{"compound": "a free-standing (001) film of 6 cation layers cut from antipolar orthorhombic (Pbca) Hf0.5Zr0.5O2", "system": "indexed on a 10.0 × 5.2 × 5.1 Å cell, Hf and Zr in alternate planes, with 2 H2O taken up on each face per 53 Å² cell", "method": "LDA on r2SCAN+rVV10 geometries", "remark": "the same calculation in r2SCAN+rVV10 missed its lab check", "surface energy σ (mean of both faces, relative to the crystal and free H2O at 0 K) [J/m2]": 0.48, "average adsorption energy E_ads per H2O molecule, referenced to the clean slab (negative if favourable) [eV]": -2.527}
{"compound": "a free-standing (100) film of 12 cation layers cut from monoclinic (P21/c) ZrO2", "system": "bare", "method": "LDA on r2SCAN+rVV10 geometries", "remark": "not checked against measurements", "surface energy σ (mean of both faces) [J/m2]": 1.82, "ΔE vs. bulk monoclinic (P21/c) [meV per cation]": 261.6, "absolute electrostatic potential energy difference between the vacuum regions on either side of the slab [eV]": 0.02}
{"compound": "slab model of the monoclinic HfO2 (110) surface (P21/c, free-standing, 8 cation layers)", "system": "pristine surfaces, ε_biaxial = -3%", "method": "PBEsol on r2SCAN+rVV10 geometries", "remark": "not checked against measurements", "surface energy σ (mean of both faces, relative to the equally strained crystal) [J/m2]": 1.68, "total energy referenced to the zero-strain bulk monoclinic phase (space group P21/c) [meV per cation]": 542.3, "total energy of the uncleaved crystal at matching strain relative to that of undeformed monoclinic bulk (space group P21/c) [meV per cation]": 74.8, "absolute electrostatic potential energy difference between the vacuum regions on either side of the slab [eV]": 0.00}